DFT results

- BaSr2Ga2Si2, (010)-oriented film, thickness t ≈ 12 Å (ordered-cell indices): rev-vdW-DF2 mean density of states in a window of roughly ±0.2 eV centred on EF 0.563 states/eV per atom
- SrIrIn2 (Cmcm): SCAN+rVV10 mean density of states in a window of roughly ±0.2 eV centred on EF 0.482 states/eV per atom
- Ca4SnP(101) surface (P4/mmm, No. 123), 12.3 Å slab: hybrid DFT (HSE06) mean density of states in a window of roughly ±0.2 eV centred on EF 0.459 states/eV per atom
- TaMo (I4/mmm, No. 139): WC mean density of states in a window of roughly ±0.2 eV centred on EF 0.589 states/eV per atom
- Ti4IrAu (P4/mmm, No. 123): DFT (PBEsol) mean density of states in a window of roughly ±0.2 eV centred on EF 0.499 states/eV per atom, Hill shear modulus 73.21 GPa, Hill-averaged Young's modulus 191.8 GPa, second-order elastic constant C11 276.3 GPa, second-order elastic constant C12 106.1 GPa, second-order elastic constant C13 143.6 GPa
- FeCoHfSi2 (I-4m2, No. 119): HISS mean density of states in a window of roughly ±0.2 eV centred on EF 0.247 states/eV per atom
- RuCuO4, (010)-oriented film, ~9 Å slab cut parallel to {100} of the tetragonal parent structure, with Se occupying the outermost O sites: DFT (PBEsol) mean density of states in a window of roughly ±0.2 eV centred on EF 0.555 states/eV per atom
- ZrTi5 (P-62m, No. 189): r²SCAN+rVV10 mean density of states in a window of roughly ±0.2 eV centred on EF 1.012 states/eV per atom